DFT results

formula  case  method  remark  result
CH3C(CH2)C(CH2)CH2 + O → CH3C(CH)C(CH2)CH2 + OH reaction with all species adsorbed on Ru(10-15)  -  harmonic transition-state theory on RPBE//rev-vdW-DF2  -  log10 of the forward rate constant in s⁻¹ (200 °C, per site at unit coverages) -5.7; log10 of the forward rate constant in s⁻¹ (300 °C, per site at unit coverages) -2.4; log10 of the forward rate constant in s⁻¹ (400 °C, per site at unit coverages) -0.1; log10 of the backward rate constant in s⁻¹ (300 °C, per site at unit coverages) -0.5
CaCu5-type SrCu5  -  RPBE  not checked against measurements  squared Drude plasma energy (along a) 22.0 eV²; squared Drude plasma energy (along c) 53.6 eV²
slab model of the monoclinic ZrO2 (-111) surface (P21/c, free-standing, 6 cation layers)  bare  r²SCAN+rVV10  not checked against measurements  mean bond length in cation layer 1 (counted from the surface, mean of both faces) 2.123 Å; mean bond length in cation layer 2 (counted from the surface, mean of both faces) 2.143 Å; mean bond length in cation layer 3 (counted from the surface, mean of both faces) 2.143 Å
wet-etch step in which aqueous F⁻ breaks the Si-O bond of the SiO2 cluster model Si(OH)2F-OSi(OH)3  3 further explicit waters, etchant at 1 mol/L, associative path  ωB97M-V/C-PCM//B3LYP-D4  this method missed its lab check; the change with temperature is unreliable  log10 of the Eyring rate per bond in s⁻¹ (80 °C, 1 mol/L of etchant) 3.9
amorphous InGaZnO_x (In/Ga/Zn molar ratio 2/2/1)  O atom (of a hydroxyl; neighbours In at 2.14 Å (which has 6 O), In at 2.15 Å (5 O); H at 0.963 Å; 0.96 Å from the defect) at interstitial H (charge -1; as a hydroxyl; nearest metals In at 2.6 Å, In at 2.6 Å, In at 2.8 Å, Zn at 3.1 Å and In at 3.2 Å)  r2SCAN meta-GGA  not checked against measurements; a learned potential made the glass; metals trap two of the electrons, and in HSE06 such forms are almost never as stable as charge +1; includes a lasting rearrangement of the glass; without the cell's charged background, about 0.2 eV higher per unit of positive charge; with the core hole its sign may differ  initial-state O 1s binding-energy shift (relative to its element's mean in the defect-free film) 0.07 eV; initial-state O 1s binding-energy shift (relative to the same atom without the defect) 0.36 eV
N on O's site in amorphous In-Ga-Zn oxide (In:Ga:Zn = 2:3:1)  at an O site originally bonded to Ga at 1.86 Å, Zn at 2.05 Å, In at 2.10 Å, In at 2.30 Å, Fermi level at the conduction band minimum, against ½N2 and ½O2  r2SCAN meta-GGA  a learned potential made the glass; not checked against measurements, and a related check on crystals missed; a single hole may be bound too weakly; one site in one model  formation energy (charge 0) 4.85 eV
4H-silicon carbide  Al-C pair (Al_{Si}–C_{i}), 4H polytype, charge -1, Cs symmetry, local vibrational mode: the highest of 2, mainly a stretch of C-C  r2SCAN meta-GGA  -  isotope shift of the harmonic wavenumber (¹³C in place of ¹²C at the defect's C) -29.8 cm-1; isotope shift of the harmonic wavenumber (¹³C in place of ¹²C at a C 1.35 Å from the defect's C) -29.8 cm-1
antipolar orthorhombic Pbca Hf0.5Zr0.5O2 with an aluminum cation fraction of 6.25% and a compensating oxygen-vacancy concentration of 1.56% of O sites  clamped to the polar phase's (001) plane at +3% biaxial strain, in its own lowest orientation, one quasi-random Hf15Zr15Al2O63 cell  HSE06 on r²SCAN+rVV10 geometries  not checked against measurements  energy relative to the monoclinic film 129.8 meV per formula unit